Simulation summary

We ran DFT-HSE06 on a sheet of VCrCl6 (-1% uniaxial strain in its plane, at right angles to a shortest lattice vector) and found that its E_vac − E_VBM is 7.8 eV.

We ran HSE06@PBE on an ultrathin sheet of GeSb2S4 (remark: doubtful) and found that its E_vac − E_VBM is 6.3 eV.